Formula; Space group; System; Theory; Remark; Result
cubic boron arsenide; #216; platinum interstitial defect, Δμi = 0 for all elements, relative to the elemental phases; DFT-HSE06; "a lower state may be missing; a hybrid suits this metal reservoir poorly; not checked against measurements"; "formation energy with Fermi level in mid gap 5.13 eV; most stable charge with Fermi level in mid gap 0.00 e; formation energy with Fermi level at valence band top (charge +1) 4.89 eV; formation energy with Fermi level at valence band top (charge 0) 5.13 eV"
W(110)-(2×1)-O with O in threefold hollows at half-monolayer coverage; -; "band of the C-H stretch of CH3 bonded to N (mixed with the symmetric C-H stretch of CH3 bonded to Si; the higher in wavenumber of 2 such; one mode per cell) at the reacting site after the step SiMe3(NMe2) → SiMe3* + NMe2*, in-plane cell area of 1.1 nm²"; r2SCAN+rVV10; "not checked against measurements; the product may have lower forms"; infrared intensity (per cell, field normal to the surface) 15 km/mol
alpha-Al2O3; R-3c; C on O's site next to Si on Al's site, charge -3, atom: Si with 1 C at 1.70 Å and 2 O at 1.80 Å, part of the defect; DFT-r2SCAN; -; Bader charge of Si (ground state) 1.61 e
ZnEt2 adsorbed on AlN(0001), with three F for every four top Al atoms; -; intact molecule, surface coverage 1.00 nm^-2; rev-vdW-DF2//r2SCAN+rVV10; "not checked against measurements; the slab has an unscreened polarization field; at best metastable, as a reacted form is lower in r2SCAN+rVV10; a bond of the surface opens"; adsorption energy (negative if bound) -1.80 eV